Computed values

We ran r²SCAN + Boltzmann transport with a constant mean free path on tetragonal RhPb2 [I4/mcm] (relaxed using the r2SCAN functional) (remark: not checked against measurements) and found that its orbital MR (B ⊥ I, Bλ = 100 T nm, three-axis average) is 2.9 %, its orbital MR (B ⊥ I, Bλ = 1000 T nm, three-axis average) is 68 %, its orbital LMR at B × MFP = 100 T nm (mean of three axes) is 1.5 % and its orbital LMR at B × MFP = 1000 T nm (mean of three axes) is 26 %.
When the nearest metal to an H on metal at interstitial H (charge -1) in InGaZnO4 (amorphous, quench rate = 3 K/ps) is calculated with r²SCAN ΔSCF (remark: not checked against measurements; a learned potential made the glass; without the cell's charged background, about 0.2 eV higher per unit of positive charge; most sites include a lasting rearrangement of the glass; most sites probably have a lower form), the In 3d binding energy minus its mean value in the defect-free film (averaged over 7 In sites) is -0.10 eV, the In 3d binding energy minus its mean value in the defect-free film (minimum over 7 In sites) is -0.35 eV, the XPS binding-energy shift of In 3d from the indium average in the defect-free film (highest value among 7 sites where the probed atom is In) is 0.55 eV, the Zn 2p binding energy minus its mean value in the defect-free film (averaged over 15 Zn sites) is -0.05 eV, the Zn 2p binding energy minus its mean value in the defect-free film (minimum over 15 Zn sites) is -0.55 eV and the XPS binding-energy shift of Zn 2p from the zinc average in the defect-free film (highest value among 15 sites where the probed atom is Zn) is 0.21 eV.
We ran r2SCAN on Lu-doped, O-deficient tetragonal Hf0.5Zr0.5O2 (P42/nmc) with Lu on 6.25% of cation sites and compensating vacancies on 1.56% of O sites (in-plane cell vectors of the polar phase's (001) plane scaled by -2% biaxial strain, own orientation of lowest energy, one special quasi-random Hf15Zr15Lu2O63 cell) (remark: not checked against measurements) and found that its shortest axis of the pseudocubic unit cell is 4.960 angstrom, its intermediate edge length of the pseudocubic cell is 5.131 angstrom and its longest cell edge in the pseudocubic setting is 5.166 angstrom.
We ran RPBE + harmonic transition-state theory on rescaled r²SCAN geometries and vibrations on diffusion of interstitial fluorine in cubic Mo3Si [Pm-3n] (remark: not checked against measurements; most of the impurity would be trapped at vacancies, so a measured diffusivity would be lower) and found that its base-10 logarithm of the diffusivity D (m²/s) at 100 °C is -10.4, its base-10 logarithm of the diffusivity D (m²/s) at 400 °C is -8.9, its base-10 logarithm of the diffusivity D (m²/s) at 800 °C is -8.2, its Arrhenius activation energy Ea of diffusion at 400 °C is 0.25 eV and its log₁₀[D₀/(m² s⁻¹)] at 400 °C is -7.0.